First-principles data

rev-vdW-DF2 predicts that HfHF adsorbed on the Hf/N termination of HfN(100) has a shortest bond from adsorbate Hf to surface N of 2.04 Å, a shortest bond from adsorbate Hf to surface Hf of 3.09 Å, a shortest bond from adsorbate F to surface Hf of 2.25 Å, a shortest bond from adsorbate H to surface Hf of 2.03 Å, a Hf-F bond length within the adsorbate of 2.06 Å and a Hf-H bond length within the adsorbate of 2.01 Å.